InCa$_{2}$ (Cmc2$_{1}$, orthorhombic) / DFT (PBEsol) (remark: doubtful) / N(E) within ~0.2 eV of E$_{F}$: 0.547 states/eV per atom
NiCo$_{2}$MoSi$_{5}$ (Cm, monoclinic), +1% axial strain along [001] at fixed cross-section / DFT (PBEsol) / N(E) within ~0.2 eV of E$_{F}$: 0.178 states/eV per atom / E$_{strained}$ − E$_{unstrained}$: 1.244 meV/atom / σ$_{uniaxial}$ (tensile > 0): 3.082 GPa
Ru3Co2Rh3 (Pmm2), at 7.5 GPa / BEEF-vdW / N(E) within ~0.2 eV of E$_{F}$: 1.284 states/eV per atom / spin polarisation of the electronic states near the Fermi level: 5.94 % / largest local magnetic moment (spin contribution): 1.456 μ_B
AuCuZn2 (Pmmn), -0.8% biaxial strain in the (001) plane / hybrid DFT (HSE06) / N(E) within ~0.2 eV of E$_{F}$: 0.205 states/eV per atom
Ag3In2 (P-3m1) / M06-SX / N(E) within ~0.2 eV of E$_{F}$: 0.217 states/eV per atom
AgLi$_{2}$Sb (Amm2, orthorhombic), in the unit cell of In$_{2}$AgSb / hybrid DFT (HSE06) / N(E) within ~0.2 eV of E$_{F}$: 0.182 states/eV per atom / average Fermi velocity: 5.549 10⁵ m/s
SnInNi$_{3}$S$_{2}$ (R$\bar{3}$m, rhombohedral), (0001)-plane biaxial strain: +1.5% / DFT (PBEsol) / N(E) within ~0.2 eV of E$_{F}$: 0.508 states/eV per atom / E$_{strained}$ − E$_{unstrained}$: 3.363 meV/atom / mean in-plane stress σ$_{∥}$ (positive = tensile): 2.233 GPa
PbZn4Te5 (R-3m), at 4 GPa / DFT (PBEsol) / N(E) within ~0.2 eV of E$_{F}$: 0.279 states/eV per atom
NiSbSe$_{4}$ (C2/m, monoclinic), at a pressure of 2 GPa / hybrid DFT (HSE06) / N(E) within ~0.2 eV of E$_{F}$: 0.484 states/eV per atom
MnP-type palladium monosilicide, +2.25% axial strain along [010] at fixed cross-section / DFT (PBEsol) / N(E) within ~0.2 eV of E$_{F}$: 0.234 states/eV per atom / E$_{strained}$ − E$_{unstrained}$: 4.567 meV/atom / σ$_{uniaxial}$ (tensile > 0): 4.448 GPa
Mo$_{2}$Ta$_{2}$Nb$_{3}$ (R$\bar{3}$m, rhombohedral) / r²SCAN+SOC / N(E) within ~0.2 eV of E$_{F}$: 0.947 states/eV per atom
PbPt$_{6}$Cr (P4/mmm, tetragonal) / OFR2 / N(E) within ~0.2 eV of E$_{F}$: 1.046 states/eV per atom / spin polarisation of the electronic states near the Fermi level: 51.42 % / largest local magnetic moment (spin contribution): 2.894 μ_B
dihafnium sulfide (Hf$_{2}$S) (P6$_{3}$/mmc, hexagonal), -1.6% strain applied along the [1$\bar{1}$00] axis / HSE12s+SOC (remark: doubtful) / N(E) within ~0.2 eV of E$_{F}$: 0.383 states/eV per atom
NiRh3Co4 (P4mm), -1.5% uniaxial strain along [110] / DFT (r2SCAN) / N(E) within ~0.2 eV of E$_{F}$: 1.049 states/eV per atom / spin polarisation of the electronic states near the Fermi level: -32.41 % / largest local magnetic moment (spin contribution): 1.996 μ_B
FeAgO4 (I-4), +1.6% biaxial strain in the (100) plane, other dimensions held / DFT (LDA) / N(E) within ~0.2 eV of E$_{F}$: 0.638 states/eV per atom / spin polarisation of the electronic states near the Fermi level: 64.17 % / largest local magnetic moment (spin contribution): 0.613 μ_B
AgAu5Ga2Bi2 (P3m1) / DFT (PBEsol) / N(E) within ~0.2 eV of E$_{F}$: 0.373 states/eV per atom